First-principles data

| crystal | symmetry | system | method | remark | result | lab value |
|---|---|---|---|---|---|---|
| La5Sn3I | P6_3/mcm, no. 193 | Se_{I} center, 1 out of 4 | GGA-PBEsol | - | substitutional energy -1.29 eV | - |
| Ta3TiV2C6 | P3m1 | Si substituting for C (site 2 of 6), 1 in 24 | r2SCAN+rVV10 | doubtful: the cells may differ in a second way, such as a distortion that only some of them made, so their differences needn't come from the stated change | substitutional energy 4.01 eV | - |
| La3Ag2Zn | P4/mmm | (110) surface, 5.3 Å film | GGA-PBEsol | - | theoretical energy gap 0.00 eV | - |
| eta-Mn3N2 | I4/mmm | (110) surface, 4.0 Å film | GGA-PBEsol | not the ground state | density of states within about 0.2 eV of the Fermi energy 0.722 states/eV per atom; near-E_F spin polarization -14.68 %; largest local magnetic moment (spin contribution) 2.235 Bohr magnetons | - |
| (11-20)-oriented ordered Zr0.5Ti0.5B2 surface | P6/mmm, no. 191 | film 4.6 angstroms in thickness | GGA-PBEsol | doubtful | density of states within about 0.2 eV of the Fermi energy 0.419 states/eV per atom | - |
| LaAuZn2Si | Imm2 | (010) surface, 12.7 Å film | r²SCAN | - | surface energy 1.19 J/m2 | - |
| (010)-oriented ordered Mg0.2Hg0.8Te surface | R3m, no. 160 | film 9.2 angstroms in thickness | optPBE-vdW | doubtful: it includes the strain energy of another functional's geometry | surface energy 0.24 J/m2 | - |
| Ba2SrPt7B2 | C2/m, no. 12 | neutral V_{Ba} center, 36-atom supercell, referenced to the pure elements | HSE | doubtful: it includes the strain energy of another functional's geometry | defect formation enthalpy ΔH_f 1.91 eV | - |
| Sc5Al3N8 | P4mm | - | r²SCAN | - | lattice constant a 4.393 Å; length of lattice vector c 8.592 Å | - |
| ordered YTa0.5Nb0.5O4 | Cm, no. 8 | - | HSE | - | theoretical width of the largest electronic gap close to E_F 5.080 eV; theoretical highest occupied to lowest unoccupied eigenvalue gap 5.080 eV | - |
| (110)-oriented ordered MgSe0.5Te0.5 surface | P4/mmm, no. 123 | film 17.1 angstroms in thickness | GGA-PBEsol | - | surface energy 0.24 J/m2 | - |
| Sr2ZrGeO6 | Fm-3m, no. 225 | Al_{Ge} center, 1 out of 4 | r²SCAN | doubtful | net μ_spin per cell 0.330 Bohr magnetons; largest local magnetic moment (spin contribution) 0.030 Bohr magnetons | - |
| Ca4Ir | Pm-3m, no. 221 | neutral V_{Ca} center (12-fold site), simulation box of 40 atoms | GGA-PBEsol | - | density of states within about 0.4 eV of the Fermi energy 0.655 states/eV per atom | - |
| ScPd9Ag2 | P4/mmm, no. 123 | neutral V_{Ag} center, simulation box of 24 atoms | r²SCAN | - | average outward movement of the atoms coordinating the defect site -0.048 Å; maximum atomic displacement in the host lattice 0.092 Å | - |
| BaCo2N2 | - | (101)-oriented slab, thickness: approx. 8 Å, indexing: ordered cell, substitution: Cu for outermost Co | GGA-PBEsol | - | mean nearest-neighbor separation 1.941 Å; distance between the outermost atomic planes 5.707 Å; separation between a replacement atom and the closest atom in the rest of the thin film 1.751 Å | - |
| zirconium(IV) selenide | Fd-3m, no. 227 | - | GW (G0W0@r2SCAN) | - | theoretical energy gap 0.73 eV | ZrSe2 (P-3m1): band gap = 1.2 eV |
| Ti5Hf2C2N5 | P-1, no. 2 | neutral V_{N} center (next to 3 Hf and 3 Ti), 28-atom supercell, referenced to the pure elements | r2SCAN-L | doubtful: it includes the strain energy of another functional's geometry | defect formation enthalpy ΔH_f 3.33 eV | - |
| TaW2B4 | Immm, no. 71 | - | r²SCAN | - | lattice constant a 3.090 Å; b lattice parameter 3.202 Å; length of lattice vector c 13.87 Å; crystal density 14.32 g/cm3; mean nearest-neighbor separation 2.045 Å; minimum atomic pair distance r_min 1.821 Å | - |
| Ti7Cr6 | R-3m | - | PET-OMat-S (machine-learned potential) | - | C44 26.58 GPa; Voigt-Reuss-Hill Poisson ratio ν_VRH 0.396; v_L (polycrystal) 5.793 km/s; transverse sound velocity v_t of the polycrystalline aggregate 2.409 km/s; Θ_D (elastic) 332.7 K | - |
| (11-20)-oriented ordered In0.5Ga0.5F3 surface | R-3, no. 148 | film 10.3 angstroms in thickness | r2SCAN+D3(BJ)-ATM | - | electron affinity χ 5.89 eV | - |
| Co3Pd | I4/mmm | - | TM | - | density of states within about 0.4 eV of the Fermi energy 0.953 states/eV per atom; near-E_F spin polarization -70.19 %; largest local magnetic moment (spin contribution) 1.876 Bohr magnetons | - |
| Mg3MnN3 | P-3, no. 147 | neutral Mg_{i} center, simulation box of 42 atoms | GGA-PBEsol | - | net μ_spin per cell 0.000 Bohr magnetons; largest local magnetic moment (spin contribution) 1.642 Bohr magnetons | - |
| Mn3CrPt12 | Im-3m | - | LDA | - | volume per atom 14.1 Å3/atom | - |
| Fe4PtNi3 | P4/mmm, no. 123 | Zn_{Ni} center (site 1 of 3), 1 out of 12 | SevenNet-l3i5 (machine-learned potential) | - | substitutional energy -0.18 eV | - |
| (110)-oriented CsCl-type ScZn surface | - | film 7.0 angstroms in thickness | GGA-PBEsol | - | theoretical energy gap 0.00 eV | - |
| Ru3PtGeSi3 | - | (110)-oriented slab, approximately 11 Å thick | GGA-PBEsol | - | lattice constant a 4.229 Å; b lattice parameter 11.70 Å; mean nearest-neighbor separation 2.458 Å; distance between the outermost atomic planes 9.134 Å | - |
| Sc3Hf3MnTe2 | P-62m, no. 189 | - | GGA-PBEsol | - | magnetic moment per atom 0.11 μB per atom | - |
| Li2MgGeS4 | I-4 | Al substituting for Ge, 1 in 5 | r2SCANh | - | theoretical width of the largest electronic gap close to E_F 3.726 eV; theoretical highest occupied to lowest unoccupied eigenvalue gap 0.000 eV; net μ_spin per cell 1 Bohr magnetons; largest local magnetic moment (spin contribution) 0.122 Bohr magnetons | - |
| BiAs3Se6 | P21/m | (010) surface, 5.7 Å film | GGA-PBEsol | - | electron affinity χ 4.72 eV | - |
| Nb6Mo5Co | Immm, no. 71 | - | PET-OMat-S (machine-learned potential) | without LO-TO splitting | ω_max(Γ) 246 1/cm | - |
| Sc2GeO5 | I4_1/amd, no. 141 | - | mBJ | doubtful | reciprocal of the direction-averaged inverse hole effective mass 0.940 m0 | - |
| vacancy-ordered double perovskite Cs2HfBr6 | Fm-3m | (111) surface, 12.4 Å film | LDA | doubtful: it includes the strain energy of another functional's geometry | surface energy 0.10 J/m2 | - |